Calculated properties

1. ordered Hf₀.₉Zr₀.₁ (P-6m2, hexagonal), neutral V_Hf (site 5 of 5), in the zirconium-rich limit, using a cell of 40 atoms: DFT (PBE) (remark: doubtful: it includes the strain energy of another functional's geometry) defect formation energy 2.04 eV
2. SrIn₂P₂ (P6₃/mmc, hexagonal), (11-20)-oriented surface, 8.2 Å thick: DFT (PBE) electron affinity 2.94 eV
3. tin monosulfide (Pnma, orthorhombic), (010)-oriented surface, 8.0 Å thick: DFT (PBE) surface energy 0.36 J/m2
4. In2Ga3N2As3 (Imm2), (100) surface, 7.8 Å film: rSCAN work function 4.80 eV